DFT results

tetragonal InN4Sc2Y in P4mm, No. 99, at 2.5 GPa / PBE / hole effective mass mh* harmonically averaged over directions 0.392 m_0
monoclinic GeN4SiZr in Cm, No. 8 / mBJ / hole effective mass mh* harmonically averaged over directions 0.871 m_0
TiO2(B) in C2/m, -3% uniaxial strain along [010], other dimensions held / PBEsol (remark: doubtful) / hole effective mass mh* harmonically averaged over directions 3.075 m_0; vs experimental value: unstrained TiO2 (anatase, I41/amd): hole mass = 0.8 m_e (298 K)
γ-CuI in F-43m, No. 216 / revTPSS / hole effective mass mh* harmonically averaged over directions 0.435 m_0; vs experimental value: hole mass = 1.4 m_e (from emission band temperature shift, exciton-electron collision emission)
monoclinic InKP2S7 in C2, No. 5 / PBEsol (remark: doubtful) / hole effective mass mh* harmonically averaged over directions 1.103 m_0
monoclinic SSe3Zr2 in Cm, No. 8, keeping the Sn2Se3S lattice / PBE+D3(BJ) / hole effective mass mh* harmonically averaged over directions 0.436 m_0
monoclinic AlAs5Ga4 in Cm, No. 8 / GLLB-SC / hole effective mass mh* harmonically averaged over directions 0.115 m_0
trigonal Al2InN3 in P-3m1, No. 164, (0001) plane strained biaxially by +1% / PBE (remark: doubtful) / hole effective mass mh* harmonically averaged over directions 0.803 m_0